(001) face of bare monoclinic ZrO₂, ordered monolayer of the sulfonic acid C6H6O3S (R-SO3H → RSO3* + H*, R = phenyl, H* on a surface anion) by rev-vdW-DF2 (remark: this kind of calculation missed its lab check; at one density or more, includes a rearrangement of the surface) => most favorable packing density by energy per molecule (2.48 or 3.73) 2.48 molecules/nm²
bare Co(0001) substrate, ordered monolayer of the alkyne C12H5F17 (R-C≡CH → RCC* + ½ H2, R = 1H,1H,2H,2H-perfluorodecyl) by BEEF-vdW on rev-vdW-DF2 geometries (remark: this kind of calculation missed its lab check) => most stable coverage by energy per molecule (among 2.72, 3.17 and 3.81) 2.72 molecules/nm²